DFT-PBEsol run on Sc5Ga2N7 in C2/m, neutral Ga monovacancy, supercell size: 42 atoms, reference: pure elements finished: defect formation enthalpy ΔHf = 5.08 eV
PET-OMAD-S+D3(BJ) (machine-learned potential) run on ordered GaP0.125As0.875 in Fmm2, neutral As-on-Ga antisite (site 2 of 4), supercell size: 32 atoms, reference: pure elements finished: defect formation enthalpy ΔHf = 1.91 eV
DFT-r2SCAN run on ordered Ba0.8Sr0.2Te in R-3m, neutral Sr-on-Ba antisite (site 2 of 2), supercell size: 30 atoms, reference: pure elements finished: defect formation enthalpy ΔHf = 0.23 eV
r²SCAN+D3(BJ) run on BaRh2F12 in P-1, neutral Rh vacancy, 30-atom cell, from the pure elements finished: defect formation enthalpy ΔHf = 10.98 eV
vdW-DF2 run on ordered BaIn0.5Ga3.5 in P-4m2, neutral O in an interstitial position, supercell size: 30 atoms, reference: pure elements (remark: doubtful: it includes the strain energy of another functional's geometry) finished: defect formation enthalpy ΔHf = -2.92 eV
r²SCAN+rVV10 run on Pt3NiCu4 in Amm2, neutral Cu vacancy (next to 7 Cu, 1 Ni and 4 Pt), 32-atom cell, from the pure elements (remark: doubtful: it includes the strain energy of another functional's geometry) finished: defect formation enthalpy ΔHf = 1.51 eV
TM run on KTlTe5 in Cm, neutral K monovacancy, supercell size: 28 atoms, reference: pure elements (remark: doubtful: it includes the strain energy of another functional's geometry) finished: defect formation enthalpy ΔHf = 2.64 eV
DFT-r2SCAN run on EuBi2O4Cl in P4/mmm, neutral Bi-on-Eu antisite, 32-atom cell, from the pure elements (remark: doubtful: it includes the strain energy of another functional's geometry) finished: defect formation enthalpy ΔHf = 5.49 eV
DFT-HSE06 run on KNaTa2O6 in Amm2, neutral O monovacancy (2-fold site), supercell size: 40 atoms, reference: pure elements (remark: doubtful: it includes the strain energy of another functional's geometry) finished: defect formation enthalpy ΔHf = 6.29 eV
MACE-MPA-0 (machine-learned potential) run on Ti3Pt2Ga in P4/mmm, neutral Ga-on-Pt antisite, 24-atom cell, from the pure elements finished: defect formation enthalpy ΔHf = 0.79 eV
SOGGA run on CaMnAsH in P4/nmm, neutral H monovacancy, supercell size: 32 atoms, reference: pure elements (remark: doubtful: it includes the strain energy of another functional's geometry) finished: defect formation enthalpy ΔHf = 0.76 eV
DFT-r2SCAN run on Cd7HgS2Se6 in P3m1, neutral Hg-on-S antisite (next to 3 Cd and 1 Hg), supercell size: 32 atoms, reference: pure elements finished: defect formation enthalpy ΔHf = 3.40 eV
WC run on LiLa2AuO2Se2 in P-4m2, neutral Au monovacancy, supercell size: 32 atoms, reference: pure elements (remark: doubtful: it includes the strain energy of another functional's geometry) finished: defect formation enthalpy ΔHf = 0.32 eV
vdW-DF2 run on Ti3VSi2Ge2 in Pmmm, neutral Ge monovacancy, supercell size: 32 atoms, reference: pure elements (remark: doubtful: it includes the strain energy of another functional's geometry) finished: defect formation enthalpy ΔHf = 0.61 eV
DFT-PBEsol run on ordered Ge0.9375Si0.0625 in Cm, neutral Ge monovacancy (site 13 of 15), 64-site supercell, μ_Ge at the Ge-rich limit (remark: doubtful: it relaxed to a cell whose proportions differ from the given one's by over 8%) finished: defect formation enthalpy ΔHf = 2.03 eV
BEEF-vdW run on Fe5Ni6Si in C2/m, neutral Fe monovacancy (next to 3 Fe, 8 Ni and 1 Si), supercell size: 24 atoms, reference: pure elements (remark: doubtful: it includes the strain energy of another functional's geometry) finished: defect formation enthalpy ΔHf = 1.24 eV
DFT-HSE06 run on Ti4NbCN4 in I4/mmm, neutral N vacancy (next to 6 Ti), 50-atom cell, from the pure elements (remark: doubtful: it includes the strain energy of another functional's geometry) finished: defect formation enthalpy ΔHf = 2.49 eV
DFT-r2SCAN run on Hg3ZnSe2Te2 in Pm, neutral Hg monovacancy (site 2 of 3), supercell size: 32 atoms, reference: pure elements finished: defect formation enthalpy ΔHf = 1.08 eV
r²SCAN+D3(BJ)+SOC run on CaIrPtSi2 in P4/nmm, neutral Pt-on-Ir antisite, supercell size: 30 atoms, reference: pure elements (remark: doubtful: it includes the strain energy of another functional's geometry) finished: defect formation enthalpy ΔHf = -0.06 eV
BLYP run on HfWMo2Si8 in Cmmm, neutral C in an interstitial position, supercell size: 24 atoms, reference: pure elements (remark: doubtful: it includes the strain energy of another functional's geometry) finished: defect formation enthalpy ΔHf = 2.96 eV
PET-OMat-S (machine-learned potential) run on TaIrCo6 in P4/mmm, neutral Co monovacancy (next to 8 Co and 4 Ir), supercell size: 32 atoms, reference: pure elements finished: defect formation enthalpy ΔHf = 1.88 eV
DFT-HSE06 run on In3PAs2 in P3m1, neutral In monovacancy (site 3 of 6), supercell size: 48 atoms, reference: pure elements (remark: doubtful: it includes the strain energy of another functional's geometry) finished: defect formation enthalpy ΔHf = 4.41 eV
DFT-r2SCAN run on Pd5Au2Ag in Pbam, neutral Au monovacancy, supercell size: 32 atoms, reference: pure elements finished: defect formation enthalpy ΔHf = 1.68 eV
vdW-DF-cx run on Pb3Sn3SSe5 in P3m1, neutral Sn vacancy (site 2 of 3), 36-atom cell, from the pure elements (remark: doubtful: it includes the strain energy of another functional's geometry) finished: defect formation enthalpy ΔHf = 1.68 eV